Computed values

crystal	symmetry	functional	result	experiment
SrZnAl3	I4mm	r²SCAN	mass density 3.70 g/cm³; energy relative to competing phases -23 meV/atom; cohesive energy of the solid 3.13 eV atom⁻¹; electronic density of states at the Fermi level N(EF) 0.25 per eV per atom	-
YCuSe2	R3m	r²SCAN	mass density 5.40 g/cm³; energy relative to competing phases 60 meV/atom; cohesive energy of the solid 4.64 eV atom⁻¹	YCuSe2 (trigonal, P-3): density = 5.57 g/cm³ (X-ray)
KTlSe2	R-3m	r²SCAN	mass density 5.75 g/cm³; energy relative to competing phases 91 meV/atom; cohesive energy of the solid 2.71 eV atom⁻¹	-
Hg3ZnTe4	P-43m	r²SCAN+rVV10	mass density 7.42 g/cm³; energy relative to competing phases 7 meV/atom; cohesive energy of the solid 1.99 eV atom⁻¹	-
K2NiF6	Fm-3m	r²SCAN+rVV10	mass density 3.33 g/cm³; cohesive energy of the solid 3.87 eV atom⁻¹	-
wurtzite-stannite Cu2MgSnS4	-	r²SCAN	mass density 4.01 g/cm³; energy relative to competing phases 22 meV/atom; cohesive energy of the solid 3.80 eV atom⁻¹	-
Ca2YNbO6	P21/c	r²SCAN	mass density 4.55 g/cm³; energy relative to competing phases 10 meV/atom; cohesive energy of the solid 6.56 eV atom⁻¹	-
Mg3Zn	P63/mmc	r²SCAN	mass density 2.94 g/cm³; energy relative to competing phases 24 meV/atom; cohesive energy of the solid 1.69 eV atom⁻¹; electronic density of states at the Fermi level N(EF) 0.29 per eV per atom	Mg3Zn (amorphous): density = 2.65 g/cm³ (metallic glass)
Th2CN	R-3m	r²SCAN	mass density 11.05 g/cm³; energy relative to competing phases -3 meV/atom; cohesive energy of the solid 7.17 eV atom⁻¹; electronic density of states at the Fermi level N(EF) 0.31 per eV per atom	-
AgZn3	P63/mmc	r²SCAN	mass density 8.52 g/cm³; energy relative to competing phases 8 meV/atom; cohesive energy of the solid 1.85 eV atom⁻¹; electronic density of states at the Fermi level N(EF) 0.21 per eV per atom	-
Heusler Pd2HfAl	Fm-3m	r²SCAN	mass density 10.67 g/cm³; energy relative to competing phases -2 meV/atom; cohesive energy of the solid 5.37 eV atom⁻¹; electronic density of states at the Fermi level N(EF) 0.55 per eV per atom	-
Zr2AgH2	I4/mmm	r²SCAN	mass density 7.14 g/cm³; energy relative to competing phases 92 meV/atom; cohesive energy of the solid 4.12 eV atom⁻¹; electronic density of states at the Fermi level N(EF) 0.72 per eV per atom	-
Ta4NiSi	P4/mcc	r²SCAN	mass density 14.23 g/cm³; energy relative to competing phases 53 meV/atom; cohesive energy of the solid 7.30 eV atom⁻¹; electronic density of states at the Fermi level N(EF) 0.69 per eV per atom	-
K2Zn(CO3)2	R-3m	r²SCAN	mass density 3.31 g/cm³; energy relative to competing phases 11 meV/atom; cohesive energy of the solid 4.97 eV atom⁻¹	-
ThAs	Fm-3m	r²SCAN+rVV10	mass density 9.48 g/cm³; energy relative to competing phases -220 meV/atom; cohesive energy of the solid 6.31 eV atom⁻¹; electronic density of states at the Fermi level N(EF) 0.64 per eV per atom	-
perovskite LiNiH3	-	r²SCAN	mass density 3.41 g/cm³; energy relative to competing phases -21 meV/atom; cohesive energy of the solid 2.93 eV atom⁻¹; electronic density of states at the Fermi level N(EF) 0.14 per eV per atom	-
L12 ScAl3	Pm-3m	r²SCAN	mass density 3.06 g/cm³; energy relative to competing phases -83 meV/atom; cohesive energy of the solid 4.18 eV atom⁻¹; electronic density of states at the Fermi level N(EF) 0.30 per eV per atom	density = 3.032 g/cm³ (X-ray density)
LiSbF6	Fm-3m	r²SCAN	mass density 3.39 g/cm³; energy relative to competing phases 15 meV/atom; cohesive energy of the solid 3.90 eV atom⁻¹	-
A15 Mo3Ir	-	r²SCAN	mass density 13.01 g/cm³; energy relative to competing phases 75 meV/atom; cohesive energy of the solid 6.10 eV atom⁻¹; electronic density of states at the Fermi level N(EF) 1.10 per eV per atom	-
elpasolite Cs2LiLuCl6	-	r²SCAN+rVV10	mass density 4.01 g/cm³; energy relative to competing phases -27 meV/atom; cohesive energy of the solid 4.08 eV atom⁻¹	-
BaZnIn3	I4mm	r²SCAN	mass density 6.63 g/cm³; energy relative to competing phases -3 meV/atom; cohesive energy of the solid 2.62 eV atom⁻¹; electronic density of states at the Fermi level N(EF) 0.37 per eV per atom	-
YOI	C2/m	r²SCAN+D4	mass density 4.90 g/cm³; energy relative to competing phases 26 meV/atom	-
NaCl-type ThGe	-	r²SCAN+rVV10	mass density 9.04 g/cm³; energy relative to competing phases -134 meV/atom; cohesive energy of the solid 6.11 eV atom⁻¹; electronic density of states at the Fermi level N(EF) 0.24 per eV per atom	density = 9.15 g/cm³ (NaCl type, pycnometry)
KScO2	R-3m	r²SCAN	mass density 3.53 g/cm³; energy relative to competing phases -108 meV/atom; cohesive energy of the solid 5.66 eV atom⁻¹	density = 3.46 g/cm³ (α-NaFeO2 type, powder)